Computed values

When an O atom (neighbours Ga at 1.88 Å (which has 4 O), Ga at 1.95 Å (4 O), In at 2.19 Å (6 O), In at 2.58 Å (6 O)) in amorphous oxide with a metal composition of In:Ga:Zn = 1:4:1 (defect-free, quenched sample 7, 1 eV broadening, energy scale calibrated to ZnO's measured peak) is calculated with LAK with a full core hole on r2SCAN geometries (remark: not checked against measurements; a learned potential made the glass), the X-ray absorption cross-section σ at O K-edge peak 1 of 2 is 1.67 Mb and the O K-edge absorption cross section at the 2nd of 2 peaks is 0.81 Mb.
When interstitial H in amorphous In-Sn-O with an In/Sn atomic ratio of 5/1 (155-atom sample no. 4, Fermi level at the conduction band minimum, against ½H2) is calculated with DD-PBE0 (remark: a learned potential made the glass; not checked against measurements), the defect formation energy at the lowest-energy site, q = +1 is -1.62 eV and the minimum formation energy across sites in the -1 charge state, excluding non-hydride configurations at -1 is 0.50 eV.
When the clean m-WO3(001) surface with an adsorbed Co_4 cluster (lowest form found, unreacted with the surface) is calculated with rev-vdW-DF2 (remark: the same calculation in r2SCAN+rVV10 missed its lab check; may include a change of the surface itself; an atom lies within the surface; includes the cost of raising sunken adatoms to the surface), the island binding energy per atom with respect to well-separated adatoms (> 0 if bound) is 0.07 eV and the reaction energy for cluster(N) → cluster(N−1) + isolated adatom, all adsorbed is 0.47 eV.
We ran r2SCAN+rVV10 + harmonic transition-state theory on rescaled rev-vdW-DF2 geometries and vibrations on C diffusion toward the bulk at the Si/Ti-terminated (131) face of TiSi2 in the C54 phase (axes a < b < c, 1.4 C atoms/nm², from its most stable site up to 2.15 Å deep to that 2.15 to 4.3 Å deep) (remark: not checked against measurements; a host atom moved far off its site) and found that its log₁₀(k/s⁻¹) at 200 °C is -2.5, its log₁₀(k/s⁻¹) at 300 °C is 0.2 and its log₁₀(k/s⁻¹) at 400 °C is 2.1.
We ran PBEsol on r2SCAN+rVV10 geometries on a free-standing α-Al2O3(0001) thin film (corundum, R-3c, 7 cation layers) (indexed on a 4.8 × 4.8 × 13.0 Å cell, 2×2 cell, bare, doped with 1 In for Al per 78 Å² cell, dopants in the second cation layer) (remark: not checked against measurements) and found that its solution energy (taking up bixbyite In2O3 and giving off corundum) is 1.312 eV per In and its dopant-induced shift in the vacuum-level step ΔE_vac (dopant side minus far side) is -0.11 eV.
When Al on Zr's site next to Ge on Zr's site in monoclinic ZrO2 (P21/c) (charge 0, spin 1/2, about C1 symmetry, nucleus: Al with 6 O at 1.88 to 2.01 Å, part of the defect, 1.93 Å from the atom with the most spin) is calculated with DD-PBE0 on HSE06 geometries (remark: a lower, rearranged state exists; the isotropic part lacks core polarization), the a_iso(²⁷Al) is -21.1 MHz and the ²⁷Al dipolar hyperfine coupling b (A_∥ = a_iso + 2b) is 1.11 MHz.
We ran PBEsol on HSE06 geometries on N_O-Zn_Al in α-aluminum(III) oxide (R-3c, #167) (charge 0, spin 1, about C1 symmetry, nucleus: O with 4 Al at 1.85 to 2.03 Å, 2.7 Å from the atom with the most spin) and found that its isotropic hyperfine parameter a for ¹⁷O is -4.45 MHz, its ¹⁷O anisotropic HFCC A_aniso (A∥ = A_iso + 2A_aniso) is -4.45 MHz, its ¹⁷O quadrupolar coupling constant C_Q is 2.06 MHz and its N↑ − N↓ in the atom's Voronoi cell is 0.051 electrons.
When an O vacancy with extra H near the In-terminated InP(001)/Al2O3 interface (0.1 Å into the amorphous Al2O3 from interface 1, the upper cation-terminated (001) face of InP against Al2O3) is calculated with HSE06 hybrid DFT (remark: one site in one model; includes a wider rearrangement of the stack; the passivant doesn't stay bonded at the defect; a nearby site is lower; a lower state of another sort isn't counted; not checked against measurements), the hydrogen binding energy relative to the interstitial 4.4 Å inside amorphous Al2O3, with the Fermi level at the middle of the InP band gap (positive if bound) is -0.05 eV.
We ran HSE06 (relaxed in HSE06) on interstitial O in amorphous In-Zn-O with an In/Zn atomic ratio of 1/2 (mean over sites) (remark: a learned potential made the glass; not checked against measurements; it may sooner change its charge at some sites; a lower hop is often missed) and found that its lowest single-hop barrier (charge -2, the spare oxide ion moves on) is 0.80 eV.
We ran optB88-vdW//rev-vdW-DF2 on SiF2I2* dissociation to SiF2I* + I* on the CoSi2(110) surface exposing both Co and Si (remark: not checked against measurements) and found that its ΔE_r (each adsorbed species calculated separately) is -1.41 eV.
When acid hydrolysis of the Ta–O bond in the Ta2O5 cluster model TaO(OH)2-OTaO(OH)2 by aqueous H3O⁺ (2 further explicit waters, etchant at 1 mol/L, hydrolysis) is calculated with PBE0-D3(BJ)/SMD//B3LYP-D4 (remark: this method missed its lab check; includes the metal's uptake of water; the metal may hold too few waters; forms with a further bridge, which can be much lower, were left out), the complexation free energy at 25 °C (reactant complex minus separated reactants) is -64.7 kJ mol⁻¹.
We ran HSE06 hybrid DFT on Co_La in hexagonal lanthanum sesquioxide (P-3m1, #164) (net spin 3 μB at charge -1 and 2 μB at charge -2, in a metastable form at charge -1) (remark: it has rearranged away from the named sites; a real capture probably passes through an excited state; the host also self-traps holes; such barriers missed their lab check, and real ones can be far lower) and found that its ΔE_b for hole capture, q = -2 (classical, from potential energy curves along the configuration coordinate) is 1.55 eV and its Marcus activation energy for hole capture by the defect in charge state -2 is 1.34 eV.
We ran DD-PBE0 on HSE06 geometries on Sb_Ge-Va_Ge in germanium (Ge) (at the measured lattice, charge -2, spin 1/2, about Cs symmetry, nucleus: Sb with 3 Ge at 2.64 to 2.65 Å, part of the defect, 3.37 Å from the atom with the most spin) (remark: probably depends on the cell's size) and found that its ¹²¹Sb nuclear quadrupole coupling constant is 152 MHz and its N↑ − N↓ in the atom's Voronoi cell is 0.007 electrons.
We ran r2SCAN+rVV10 on In-Y co-doped wurtzite AlN with 12.5% In and 12.5% Y on the cation sites (stress-free, one quasi-random Al36In6Y6N48 cell, uniform polarization reversal through the layered hexagonal structure) and found that its V/N_cation at the transition state is 22.45 Å3, its c/a at the transition state is 1.286 and its calculated bandgap energy (at the transition state) is 2.4 eV.
When Zn,Mo-codoped polar orthorhombic ZrO2 (Pca2₁) with 3.12% Zn and 3.12% Mo on the cation sites (stress-free, one quasi-random Zr30ZnMoO64 cell, uniform polarization reversal with oxygen crossing the cation planes, through Pbcm) is calculated with r2SCAN meta-GGA (remark: not checked against measurements), the polarization reversal barrier is 136.5 meV per formula unit, the energy of the switched state relative to the initial state, with the dopant sites unchanged is -1.4 meV per formula unit and the P_sp (half the switching charge along c) is 71.1 μC/cm².
We ran HSE06 hybrid DFT on Ca_Al-Li_Al in aluminium nitride (AlN) (charge -2, spin 1/2, about Cs symmetry, nucleus: N with 3 Al at 1.82 to 1.83 Å and 1 Li at 1.98 Å, 3.07 Å from the atom with the most spin, mean of 2 alike) and found that its nitrogen-14 hyperfine interaction tensor eigenvalue closest to zero is 1.02 MHz, its ¹⁴N principal hyperfine coupling constant (middle by magnitude) is 1.04 MHz, its principal ¹⁴N hyperfine coupling constant of largest magnitude is 5.25 MHz and its part of the ¹⁴N hyperfine constant a_iso due to core-electron spin polarization is -1.23 MHz.